DFT (r2SCAN) run on amorphous InGaZnO4 of low density (4.75 g/cm³), O atom (bonded to 1 In and 3 Zn; 2.96 Å from the defect) at interstitial H (charge -1; as a hydroxyl; nearest metals Zn at 2.4 Å, In at 2.5 Å, Zn at 2.5 Å, Zn at 2.9 Å and Ga at 3.1 Å) (remark: not checked against measurements; a learned potential made the glass; metals trap two of the electrons, and in HSE06 such forms are almost never as stable as charge +1; without the cell's charged background, about 0.2 eV higher per unit of positive charge; with the core hole its sign may differ) finished: initial-state ΔBE(O 1s) vs. the O mean in the defect-free film = -0.14 eV, change in the atom's initial-state O 1s binding energy on introducing the defect = 0.09 eV
DFT (r2SCAN) run on amorphous GaZnO_x (Ga/Zn = 1/5), O atom (bonded to 2 Ga and 2 Zn; 2.63 Å from the defect) at interstitial H (charge -1; as H on metal; nearest metals Ga at 1.6 Å, Zn at 2.0 Å, Zn at 2.8 Å, Zn at 2.9 Å and Zn at 3.1 Å) (remark: not checked against measurements; a learned potential made the glass; usually not the lowest form at this charge; includes a lasting rearrangement of the glass; without the cell's charged background, about 0.2 eV higher per unit of positive charge; with the core hole its sign may differ) finished: initial-state ΔBE(O 1s) vs. the O mean in the defect-free film = 0.16 eV, change in the atom's initial-state O 1s binding energy on introducing the defect = -0.29 eV